Simulation summary

[DSH] monoclinic Ga2S3, rhodium dopant on a gallium site (Rh_Ga) (site 2 of 2), substituted fraction x = 1/12 (remark: doubtful): calculated largest E_g near the Fermi energy = 1.603 eV; vs experimental value: undoped Ga2S3 (Cc): band gap = 3.2 eV
[HSEsol] W4LaNa5O16 [I41/a]: calculated largest E_g near the Fermi energy = 6.432 eV, calculated energy separation between the highest filled and lowest empty states = 6.432 eV
[LDA] Zn2CdSe3, neutral zinc-site vacancy (V_Zn) in a sheet, periodic cell with 36 atoms: calculated largest E_g near the Fermi energy = 2.042 eV, calculated energy separation between the highest filled and lowest empty states = 0.000 eV
[GW (G0W0 from r2SCAN)] PdTe2O5 [C2/c], Se substituting for Te, 1 in 8: calculated largest E_g near the Fermi energy = 2.416 eV, calculated energy separation between the highest filled and lowest empty states = 2.416 eV